- *H2O + *F → *HF + *OH on Rh(100): harmonic transition-state theory on rev-vdW-DF2 (remark: this method missed its lab check on barriers; no saddle was found on the path) 300 °C reverse rate constant per site at unit coverages, log10(k/s⁻¹) 13.1
- the reaction SiH4* + I* → SiH3* + HI* on Si-terminated TaSi2(10-12) precovered with 6.5 I per nm², 1.53 nm² cell: harmonic transition-state theory on RPBE//rev-vdW-DF2 (remark: the surface itself rearranges; an adsorbed state may be short-lived; the layer rearranges into a higher form than its reference, and a lower one may exist; the barrier may be far too high, as the path may not begin at the reactant's lowest pose; the search may have missed a lower arrangement of the layer) 300 °C reverse rate constant per site at unit coverages, log10(k/s⁻¹) 0.8